DFT results

formula; space group; case; functional; remark; result
Li₂CuAs; Fm3̄m; -; LDA; -; minimum optical phonon frequency ω_min at the Γ point (imaginary modes negative) 73.11 cm-1
ordered In₀.₈Al₀.₂As; R3m; -; PET-OMAD-S+D3(BJ) (machine-learned potential); -; minimum optical phonon frequency ω_min at the Γ point (imaginary modes negative) 31.05 cm-1
K₂S₂O₄ClF; Pm; -3% [100] uniaxial strain; LDA; doubtful: it relaxed to a cell whose proportions differ from the given one's by over 8%; "hole effective mass mh* harmonically averaged over directions 0.394 m0; E(ε) − E(0) 2.965 meV atom⁻¹; uniaxial tensile stress (negative in compression) -1.891 GPa"
CsSnClI₂; Pmmm; under uniaxial strain of -1.5% in the [010] direction, other dimensions fixed; HSE06; -; theoretical smallest direct gap 2.389 eV